With r2SCAN+rVV10, we obtain for Ta2CBr2 [R-3m] a net spin moment of 0.00 μ_B/atom.
With r2SCAN, we obtain for LuHS [P-6m2] a D_calc of 8.23 g/cm^3 and a cohesive energy (E_coh) of 4.91 eV per atom.